DFT results

Formula & Symmetry & System & Method & Remark & Surface energy per unit area [J/m^2] \\
\hline
LaBaTe$_{2}$ & R$\bar{3}$m, no. 166 & (11$\bar{2}$0) face, 4.6 Å film & rMS-RPBEl & doubtful: it includes the strain energy of another functional's geometry & 0.46 \\
LaSe2 & Immm & (100) surface, 4.3 Å film & SCAN & doubtful: it includes the strain energy of another functional's geometry & 0.55 \\